crystal; symmetry; theory; remark; result
Sr2PdAu3As4; P-4m2; r2SCAN meta-GGA; -; volume per atom 21.6 Å3/atom
NiGa2Al6; No. 71; r2SCAN meta-GGA; -; "reflectance at 450 nm 72 %; reflectance at 550 nm 62 %; reflectance at 633 nm 53 %; reflectance at 650 nm 51 %"
Rb2InPuCl6; No. 14; r²SCAN+rVV10; -; "abs(m_spin) on Pu (SOC) 4.53 μ_B; net spin moment with SOC 4.85 μB per formula unit"
DyCuSn; No. 186; r2SCAN meta-GGA; -; "elastic constant C11 168 GPa; elastic constant C12 62.1 GPa; elastic constant C13 47.0 GPa; elastic constant C33 132 GPa; elastic constant C44 70.9 GPa"
Li2In2Te3Se; C2; r²SCAN+rVV10; -; volume per atom 30.8 Å3/atom
β-CrAsO4; -; HSE06 hybrid DFT; -; calculated lowest direct bandgap 3.94 eV
FeAu8; No. 139; r2SCAN meta-GGA; -; abs(m_spin) on Fe (SOC) 3.29 μ_B
AgTeF6; No. 163; r2SCAN meta-GGA; -; "shear modulus μ 7.4 GPa; elastic modulus (E) 15.9 GPa; transverse contraction ratio 0.07; density 4.02 g/cm³; incompressibility K 4.7 GPa; universal anisotropy factor AU 3.9"
RhPtCuGa; No. 216; r2SCAN meta-GGA; -; "small-sphere absorption in water over the 400–700 nm range 16 μm²/μm³; small-sphere absorption in water over the 700–1350 nm range 5.6 μm²/μm³"
LaPtAu; Pmma; r2SCAN meta-GGA; -; "Re εr at 633 nm wavelength -0.17; optical dielectric constant (imaginary part, 633 nm) 14"
Sc2Mg3; No. 166; r2SCAN meta-GGA; -; average interband dielectric loss factor ε″ over the 800–2500 nm band 54
MgZnGe; No. 62; r2SCAN meta-GGA; metallic, and in good metals electrons carry most of the heat; "bulk-to-shear modulus ratio 2.54; vl 4.63 km s⁻¹; vt 2.36 km s⁻¹; mean acoustic wave velocity 2.64 km s⁻¹; Debye temperature θD 302 K; minimum lattice contribution to the thermal conductivity 0.77 W m-1 K-1"
Li2BaU2S7; No. 139; r2SCAN meta-GGA; -; magnetic moment per atom 0.00 μ_B/atom
KLa2OsO6; P21/c; r2SCAN meta-GGA; -; volume per atom 15.0 Å3/atom
YAlSe3; Cm; r²SCAN+rVV10; -; average electron effective mass 0.74 mₑ
Mg5Ag; No. 123; r2SCAN meta-GGA; -; "Im ε_inter at ħω = 3 eV 2.7; Im ε_inter at ħω = 5 eV 0.67"